Calculated properties

rev-vdW-DF2 predicts that SiH2Cl2 on clean TiC(100) (coverage 0.82 per nm², intact) (remark: at best metastable, as a reacted form is lower in r2SCAN+rVV10) has a shortest bond from adsorbate Si to surface C of 1.85 Å.